Simulation summary

We ran r2SCAN on Ca9Sn3N2 in P-3m1 and found that its total spin moment M_spin with spin–orbit coupling (SOC) is 1.03 μB per formula unit.
When Ce8TaS17 in C2/m is calculated with r2SCAN, the total spin moment M_spin with spin–orbit coupling (SOC) is 2.90 μB per formula unit.